[PBEsol] AgCs2SiBr5Cl (I4mm): mean atomic volume = 29 A^3/atom
[HSE06] ilmenite nickel titanate: theoretical electronic band gap = 4.1 eV
[r2SCAN] La6As2SbBi3 (C2/m), +2% biaxial strain in the (010) plane: longest Bi–neighbour distance in the first coordination sphere = 3.397 Å, relative change in the (010) interplanar spacing = -1.397 %
[PBE+U] Ga7Ir2GdCa2 (R-3m): E_f = -0.5 eV/atom
[PBEsol+DMFT] CuIn4O7 (C2/m): largest local d moment surviving at long times in the paramagnet = 0.255 μ_B, largest equal-time local magnetic moment of any d shell = 0.835 μ_B, m*/m_band = 1.946
[HSEsol] ZrMgLi2SeS3 (Pm): CBM effective mass = 0.41 m_0
[PBEsol+DMFT] CoFeMn2C4 (I-4), uniaxial [001] strain of -3.6%: largest local d moment surviving at long times in the paramagnet = 0.648 μ_B, largest equal-time local magnetic moment of any d shell = 1.942 μ_B, m*/m_band = 1.812
[PET-OMat-S (machine-learned potential)] TiCu2Ga5 (I4/mmm): G_VRH = 33.06 GPa, Hill-averaged Young's modulus = 88.75 GPa, elastic modulus C11 = 151.1 GPa, elastic modulus C12 = 54.56 GPa, elastic modulus C13 = 80.06 GPa, elastic modulus C33 = 112.6 GPa
[rVV10] C2H4P4 (Cc): hole effective mass mh* harmonically averaged over directions = 0.904 m_0
[r2SCAN] PbCoLa (P4/nmm) (remark: doubtful; without LO-TO splitting): highest optical phonon frequency at Γ = 163 cm⁻¹
[r2SCAN+rVV10] Ti2Sc2PSb (I4mm): DOS near EF (about ±0.2 eV) = 0.947 states/eV per atom
[LDA] Al2CoRh4Cr (P4/mmm): magnetic moment per atom = 0.7 μB per atom